formula & symmetry & system & theory & remark & result \\
\hline
clean Ru(0001) surface & - & C atom (in C2H5; bonded to 3 H and C; one of 2 alike) of reacted GaEt3 (split into C2H5Ga (on Ru) and 2 × C2H5 (on Ru)), adsorbed at an areal density of 0.99/nm² & PBEsol ΔSCF on r2SCAN+rVV10 geometries & its lab check passed, but had no case like this; other products may be lower & C 1s core-level binding energy (CLBE, Fermi-level reference, aligned to one measured peak) 284.63 eV \\
clean Si(100)-p(2×2) with buckled dimers & - & O atom (bonded to C; one of 4 alike) of intact adsorbed Cr(CO)6, adsorbed at an areal density of 0.85/nm² & r2SCAN+rVV10 & - & d(O–C) 1.14 angstrom; height above the topmost non-hydrogen atom of the adsorbate-free surface 4.1 angstrom \\
free-standing HfO2 slab (parent phase: polar orthorhombic Pca21, orientation: (100), cation layers: 6) & - & polar c direction, nothing adsorbed, each 51 Å² 1×2 cell with 1 O vacancy and 2 Al in place of Hf, Al in the top cation plane & one-shot HSE06 on r2SCAN+rVV10 orbitals and geometries & not checked against measurements; the doped film is only metastable; the k-mesh can miss a band edge & depth of the valence band maximum below the vacuum level of the face near the dopants 8.81 eV; ionization energy I of the face farther from the dopants 8.36 eV; EA (surface nearest the dopants) 3.35 eV; electron affinity of the far surface 2.90 eV; computed Eg (counting any surface states) 5.46 eV \\
GaN (P63mc) with S on 1.39% of the N sites (6.1×10²⁰ cm⁻³) & - & periodic array of neutral dopants, at the undoped r2SCAN lattice, no spin-orbit coupling & TASK on r2SCAN geometries & not checked against measurements & electron–dopant scattering potential (rms matrix element × cell volume) for states 0.40 Å⁻¹ apart and 0.65 eV from the band edge 74 eV Å³ \\
monoclinic InGaZnO4 & P2/m, monoclinic & tin replacing gallium neighboring interstitial fluorine, Ga and Zn ordered in rows, charge +1, spin 1/2, about Cs symmetry, nucleus: Zn with 4 O at 1.96 to 1.99 Å, 3.53 Å from the atom with the most spin, mean of 2 alike & DD-PBE0 on HSE06 geometries & - & CQ(⁶⁷Zn) 7.91 MHz; net spin within the atom's Voronoi cell 0.004 electrons \\
AlCl3 adsorbed on AlN(0001), with three F for every four top Al atoms & - & coverage 1.00 per nm², intact & RPBE-D3//r2SCAN+rVV10 & not checked against measurements; partly dissociated, with a bond stretched by over 18%; the slab has an unscreened polarization field; at best metastable, as a reacted form is lower in r2SCAN+rVV10; a bond of the surface opens & adsorption energy per half Al2Cl6 molecule consumed, free Al2Cl6 as reference -2.55 eV \\
binding of H4SiO4 to [ReO3(OH)(H2O)] in water to give [ReO3(H3SiO4)(H2O)2] & - & ligand, in any protonation state: silicate & PBE0-D3(BJ)/SMD//B3LYP-D4 with 12 explicit outer waters & not checked against measurements, and ωB97M-V/SMD's mean absolute error on binding constants is 1.8 log units; a species may have a lower form & log K at 25 °C -2.5 \\
free-standing HfO2 slab (parent phase: polar orthorhombic Pca21, orientation: (111), cation layers: 5) & - & c as the polar axis, uptake of 5 H2O per surface in a 45 Å² cell & r2SCAN+rVV10 & not checked against measurements & mid-film polar off-centering as a proportion of bulk, measured along the bulk off-centering direction 73 %; in-plane cation–anion polar displacement magnitude δ∥ at the film center 0.213 angstrom; out-of-plane cation displacement relative to the anions at the slab centre (towards the positive face) 0.065 angstrom \\
alpha-Al2O3 & R-3c, rhombohedral & germanium replacing aluminum neighboring a missing aluminum atom, charge -1, spin 1/2, about C1 symmetry, nucleus: Al with 6 O at 1.84 to 1.99 Å, 1.99 Å from the atom with the most spin & PBEsol on HSE06 geometries & - & ²⁷Al quadrupolar coupling constant 3.37 MHz; net spin within the atom's Voronoi cell -0.004 electrons \\
am-In2O3 & - & metal atom (of those within 4 Å) whose 1s level changes most at an O vacancy (charge +2) & r2SCAN & such values missed their lab check, which had only other elements; a learned potential made the glass; some sites aren't minima in HSE06; some sites include a lasting rearrangement of the glass & average absolute ¹¹⁵In quadrupole coupling constant C_Q over 16 sites occupied by In 265 MHz; ¹¹⁵In nuclear quadrupole coupling constant C_Q (absolute value, minimum over 16 indium sites) 167 MHz; ¹¹⁵In C_Q magnitude (max. of 16 In sites) 382 MHz; ¹¹⁵In C_Q magnitude std. dev. (1σ, 16 In sites) 69 MHz; absolute value of C_Q(¹¹⁵In), averaged over the 3 sites with 4-fold oxygen coordination 277 MHz; absolute value of C_Q(¹¹⁵In), averaged over the 13 sites with 5-fold oxygen coordination 262 MHz \\
Hf (single atom) / free-standing pristine 1L 1T-SnS2 & - & - & rev-vdW-DF2 on r2SCAN+rVV10 geometries & the same calculation in r2SCAN+rVV10 missed its lab check; may not be converged & binding energy at the global-minimum site with respect to the free atom, positive if bound 9.23 eV; transition-state energy relative to the isolated atom, for passage through the sheet -5.55 eV \\
wurtzite AlN with Zn on 16.7% of the cation sites and Zr on 16.7% of the cation sites & - & stress-free, one quasi-random Al32Zn8Zr8N48 cell, lowest unconstrained path found for polarization reversal in 48 formula units & HSE06 on r2SCAN+rVV10 geometries & not checked against measurements & ΔEsw (switching barrier) 68.8 meV per formula unit \\
Mo(110) clean surface & - & reaction EtSH → SEt* + H* (dissociative adsorption), surface cell area 1.12 nm² & r2SCAN+rVV10 & not checked against measurements & E_ads of the unreacted molecule (negative = bound) -1.91 eV; reaction energy with the separated reactants as the zero of energy, to the product -3.67 eV \\
Ir(111) surface with a 1/4 ML (2×2) oxygen overlayer in fcc hollow sites & - & Mg atom (bonded to 6 C, and to O and Ir of the surface) of intact adsorbed MgCp2, adsorbed at an areal density of 0.98/nm² & PBEsol ΔSCF on r2SCAN+rVV10 geometries & its lab check passed, but had no case like this; partly dissociated, with a bond stretched by over 18%; its calibration, in a metal, may not carry over & Mg 2p3/2 core-level binding energy (CLBE, Fermi-level reference, aligned to one measured peak) 50.51 eV \\
one Ca atom dissolved in the fluorosilicate dielectric (SiOF) with 7% F & - & average of the lowest-energy sites of the cells & r2SCAN & not checked against measurements; the glass is a bond-switching model & transition level ε(2+/0) measured from the VBM 4.01 eV \\
a-SiC:H with 42 at.% H (modeled as Si40C44H60) & - & one H2O molecule & transition-state theory on PBE0-D3(BJ) on r2SCAN+rVV10 geometries & not checked against measurements; the glass is a bond-switching model; uncertain by an order of magnitude or more; a real film may be far more permeable; in some cells a lower path may be missing, or what the saddle joins is unconfirmed, or the barrier is only a lower bound for its path & dilute-gas permeability at 200 °C (log10 of the value in mol/(m s Pa), median of 5 cells) -26.8; dilute-gas permeability at 400 °C (log10 of the value in mol/(m s Pa), median of 5 cells) -23.5 \\
the reaction Ni(tmeda)Cl2* + AlH(CH3)2* → Ni(tmeda)Cl* + AlH(CH3)2Cl* on Al/Ni-terminated NiAl(110) & - & tmeda: tetramethylethylenediamine & RPBE//rev-vdW-DF2 & only an estimate, as no saddle converged; further bonds break past the saddle & activation barrier from reactants adsorbed at infinite separation 0.68 eV \\
V_O in a-Ga-Zn-O (Ga:Zn = 5:1) & - & mean over O sites coordinated by 3 Ga and 1 Zn & r2SCAN & a learned potential made the glass; not checked against measurements & energy relative to the average O site, charge +2 -0.12 eV \\
I4/mmm Pt2Si(112) with 8.1 O atoms per nm², deposited at random and annealed & - & averaged over 2 independent structures, in-plane cell area 137 Å² & r2SCAN & not checked against measurements & k∥-conserving fraction of electron reflection 0.38; interband reflection probability of electrons 0.38 \\
splitting of cyclo[CH(SiCl)CHCHCHCH]* into cyclopentadienyl* and SiCl* on CsCl-type RuSi(110) with mixed Ru/Si termination & - & - & rev-vdW-DF2 & not checked against measurements & energy change of the surface reaction, each species adsorbed on its own 0.47 eV \\
gaseous Mo(CO)4(OH2) & - & name: aquatetracarbonylmolybdenum & ωB97X-D3(BJ) & - & charge on the Mo atom from Hirshfeld population analysis (HPA) 0.30 e; lowest Hirshfeld charge on any carbonyl ligand -0.18 e; most positive carbonyl ligand charge (Hirshfeld) -0.10 e; Hirshfeld charge on the aqua ligand 0.23 e \\
structurally amorphous HfAl & - & prepared by the melt-quenching technique & r2SCAN on PBEsol geometries & a learned potential made the glass & DOS(EF) 0.63 states/(eV atom); energy above the Cmcm crystal 0.216 eV/atom \\
beta-Si3N4 (0001) with 6.0 OH and 6.0 NH groups per nm² & - & reaction C4H12NOSi* + H* → C4H13NOSi at a full inhibitor layer of bis(dimethylamino)dimethylsilane (bound by SiMe2(NMe2)2 + H* → SiC4H12N* + C2H7N; 2.0 per nm²), 1.50 nm² surface unit cell & transition-state theory on HSE06-D3(BJ)//r2SCAN+rVV10 & r2SCAN+rVV10 missed its lab check on layers' densities and losses; the adsorbed product is no minimum; the product isn't quite the equation's; the products lie above the transition state; the slab has a lower form & log10 of the net rate per site in s⁻¹ at 150 °C, ignoring competing reactions -33.1; log10 of the net rate per site in s⁻¹ at 250 °C, ignoring competing reactions -23.0; log10 of the net rate per site in s⁻¹ at 350 °C, ignoring competing reactions -16.1; log10 of the net rate per site in s⁻¹ at 450 °C, ignoring competing reactions -11.1 \\
individual Pb atom on a substrate-free, vacancy-free h-BN single layer & - & - & r2SCAN+rVV10 & not checked against measurements; assumes that the spin changes freely & activation energy for penetration of the sheet from the site where it lands 10.75 eV \\